{"compound": "zinc-blende GeSi", "space_group": "F-43m", "system": "interstitial Ru, with the pure elements as reservoirs", "method": "rev-vdW-DF2 with HSE06 band edges", "remark": "a lower state may be missing; not checked against measurements", "formation energy with the Fermi level at midgap [eV]": 2.23, "most stable charge state with the Fermi level at midgap [e]": 0.00}
{"compound": "monoclinic zirconia", "space_group": "P2₁/c", "system": "Wᵢ, each chemical potential set to the energy per atom of the pure element", "method": "r²SCAN with HSE06 band edges", "remark": "a lower state may be missing; not checked against measurements", "formation energy with the Fermi level at midgap [eV]": 3.51, "most stable charge state with the Fermi level at midgap [e]": 3}
{"compound": "tetragonal BaTiO3", "space_group": "P4mm", "system": "C on Ti's site, with the pure elements as reservoirs", "method": "rev-vdW-DF2 with HSE06 band edges", "remark": "the perfect host is probably unstable at 0 K; not checked against measurements", "formation energy with the Fermi level at midgap [eV]": 6.67, "most stable charge state with the Fermi level at midgap [e]": 0.00}
{"compound": "h-BN", "space_group": "P63/mmc", "system": "Si on N's site, with the pure elements as reservoirs", "method": "r²SCAN+rVV10 with HSE06 band edges + a polaron self-interaction correction", "remark": "not converged with the cell's size; not checked against measurements", "formation energy with the Fermi level at midgap [eV]": 9.19, "most stable charge state with the Fermi level at midgap [e]": 0.00}
{"compound": "ordered Hf₀.₅Zr₀.₅O₂", "space_group": "Cmmm", "system": "La_Zr, each chemical potential set to the energy per atom of the pure element", "method": "r²SCAN with HSE06 band edges", "remark": "not checked against measurements", "formation energy with the Fermi level at midgap [eV]": 2.02, "most stable charge state with the Fermi level at midgap [e]": -1}
{"compound": "zinc blende silicon carbide", "system": "La_C, each chemical potential set to the energy per atom of the pure element", "method": "rev-vdW-DF2 with HSE06 band edges", "remark": "not converged with the cell's size; an unsure finite-size correction; not checked against measurements", "formation energy with the Fermi level at midgap [eV]": 9.96, "most stable charge state with the Fermi level at midgap [e]": 2}
{"compound": "Cu2O", "space_group": "Pn-3m", "system": "Ca on Cu's site, with the pure elements as reservoirs", "method": "r²SCAN with HSE06 band edges", "remark": "not converged with the cell's size; not checked against measurements", "formation energy with the Fermi level at midgap [eV]": -3.01, "most stable charge state with the Fermi level at midgap [e]": 1}
{"compound": "aluminum antimonide", "system": "Ge_Al, each chemical potential set to the energy per atom of the pure element", "method": "DFT-HSE06", "remark": "not checked against measurements", "formation energy with the Fermi level at midgap [eV]": 1.28, "most stable charge state with the Fermi level at midgap [e]": 1, "ΔEf(q = +1) with the Fermi energy at the VBM [eV]": 0.40, "ΔEf(q = 0) with the Fermi energy at the VBM [eV]": 1.59, "ΔEf(q = -1) with the Fermi energy at the VBM [eV]": 3.13}
{"compound": "anatase titanium dioxide", "system": "Ta_Ti, each chemical potential set to the energy per atom of the pure element", "method": "r²SCAN with HSE06 band edges", "remark": "not checked against measurements", "formation energy with the Fermi level at midgap [eV]": -0.96, "most stable charge state with the Fermi level at midgap [e]": 1}